DFT results

According to HISS, Rh5 W1 (space group P-62m, No. 189) has a volume of 13.6 Å³/atom.

At the DFT (r2SCAN) level, CaCdZn3Se5 (space group Imm2) shows a formation energy of -1.02 eV/atom.

At the WC level, Ba2 Br6 Rb1 Tl1 (space group R3, No. 146) shows a hole mass (harmonic mean over directions) of 7.468 m_e.

According to r2SCAN+rVV10, ordered SnS0.5Te0.5 (space group R-3m, No. 166) (at 2 gigapascals) has a density of 6.169 g/cm³, a mean distance to the nearest neighbour of 2.940 Å and a mean distance from the Sn site to its first shell of neighbours of 2.958 Å.

At the MACE-MPA-0 (machine-learned potential) level, Ba2 Pd1 (space group I4/mmm, No. 139) shows a shear modulus (Hill average) of 7.97 GPa, a Young's modulus (Hill average) of 20.55 GPa, an elastic constant C11 of 45.96 GPa, an elastic constant C12 of 6.48 GPa, an elastic constant C13 of 5.89 GPa and an elastic constant C33 of 24.16 GPa.

According to rev-vdW-DF2, CaMn2As2 (space group P-3m1) (remark: not the ground state) has a magnetic moment of 1.74 μB/atom.

At the PET-OMat-S (machine-learned potential) level, Ag1 Au2 In2 Ni1 (space group P-4m2, No. 115) (remark: without LO-TO splitting) shows a highest zone-center phonon of 161 cm-1.

At the rVV10 level, AuAsS (space group Cm) shows a bulk modulus of 42 GPa.